DFT results

Task: estimate the r2SCAN result for the (112) surface plane of LaMg₈Al₄ (#139).
Answer: specific surface energy 0.8 J m⁻²

Q: What does r2SCAN give for the (20-21) surface of HfN (P63/mmc)?
A: The specific surface energy is 2.2 J m⁻².

Q: What does r2SCAN+rVV10 give for the (111) surface plane of ZrRh₃B (#221)?
A: The specific surface energy is 2.5 J m⁻².

Q: What does r2SCAN give for the (100) surface of Bi2MgO6 (P42/mnm)?
A: The specific surface energy is 1.1 J m⁻².

Task: estimate the r2SCAN result for the (110) surface plane of Nb₂IrB₂ (#58).
Answer: specific surface energy 3.0 J m⁻²

Q: What does r2SCAN give for the (121) surface plane of SrCeO₃ (#62)?
A: The specific surface energy is 0.9 J m⁻².

Q: What does LDA give for the (010) surface plane of TiGeSi (#15)?
A: The specific surface energy is 1.8 J m⁻².

Task: estimate the r2SCAN result for the (331) surface plane of MnPd₇ (#225).
Answer: specific surface energy 1.8 J m⁻²

Task: estimate the r2SCAN result for the (110) surface plane of Y₆Co₂Hg (#71).
Answer: specific surface energy 1.0 J m⁻²

Task: estimate the r2SCAN result for the (001) surface plane of Sr₃Ag₂Ga₉ (#71).
Answer: specific surface energy 0.8 J m⁻²

Q: What does r2SCAN give for the (111) surface plane of pyrochlore Tb₂Sn₂O₇ (remark: may be polar)?
A: The specific surface energy is 1.7 J m⁻².

Q: What does r2SCAN give for the (111) surface plane of Pr₃HoO₆ (#206)?
A: The specific surface energy is 0.9 J m⁻².